DFT results

crystal  symmetry  theory  result
Hf2TiSe6  C2/m  r²SCAN+D3(BJ)  mean Hf–neighbor distance (6 nearest neighbors) 2.656 Å
HfO2 (hafnium oxide)  C2/m  DFT (r2SCAN)  mean Hf–neighbor distance (6 nearest neighbors) 2.089 Å
Hf3Se4Te2  C2/m  rVV10  mean Hf–neighbor distance (6 nearest neighbors) 2.777 Å
Hf3S4Se2  Cm  r²SCAN+D3(BJ)  mean Hf–neighbor distance (6 nearest neighbors) 2.583 Å
Ba4HfSnO8  Cmmm  DFT (r2SCAN)  mean Hf–neighbor distance (6 nearest neighbors) 2.077 Å
HfZr2Ti3N6  C2/m  DFT (r2SCAN)  mean Hf–neighbor distance (6 nearest neighbors) 2.226 Å; mean Zr–neighbor distance (6 nearest neighbors) 2.256 Å
Ca3Hf2ZrN6  C2/m  hybrid DFT (HSE06)  mean Hf–neighbor distance (6 nearest neighbors) 2.236 Å; mean Zr–neighbor distance (6 nearest neighbors) 2.246 Å